We ran GGA-PBEsol on the Σ11 (113)[1-10] symmetric tilt grain boundary in fcc Ir (uniaxial strain along the GB normal at 0 K with no lateral strain, 22-site bicrystal supercell, shortest dimension 2.7 Å, 13 Å between GBs, E_cut = 450 eV, zero strain at the clean bicrystal length, positive in tension) and found that its normal stress σ_n (ε = 18%) is 28.8 GPa.